Na3Sn2ClF6 (space group R-3c) | r2SCAN+rVV10, corrected for spin-orbit coupling | formation energy -2.60 eV per atom